DFT results

Fe5CoNi in #160 by MEAM (force field) -> mean atomic volume 11.6 Å³ per atom
IrNiPd4 in #38, under biaxial strain of -0.75% in the (001) plane by MACE-MPA-0 (machine-learned potential) -> mean atomic volume 14.4 Å³ per atom
Y3ScO6 in #146, uniaxially strained by -1.6% along [0001] by PBEsol -> mean atomic volume 13.4 Å³ per atom
Ni6PdCo in #123 by MACE-MPA-0 (machine-learned potential) -> mean atomic volume 11.6 Å³ per atom
Al2B6N5P3 in #156 by r²SCAN -> mean atomic volume 9.3 Å³ per atom
GeBi2Se4 in R-3m, -1.6% biaxial strain in the (0001) plane by PBEsol -> mean atomic volume 24.3 Å³ per atom
IrMo4Al5 in P4/mmm by HSE06 -> mean atomic volume 14.8 Å³ per atom
Hf2Zr6ON in #225, uniaxially strained by +1% along [110] by SevenNet-0 (machine-learned potential) -> mean atomic volume 18.8 Å³ per atom
CoNiAl2 in #51, under biaxial strain of +2% in the (010) plane by PBEsol -> mean atomic volume 11.8 Å³ per atom
Ba2AgSbO6 in #87 by PBEsol -> mean atomic volume 14.4 Å³ per atom
Mg2Sc2Co in I4/mmm by PBEsol -> mean atomic volume 19.5 Å³ per atom
RuCoPbO6 in #149, uniaxially strained by -0.75% along [0001] by r²SCAN -> mean atomic volume 11.9 Å³ per atom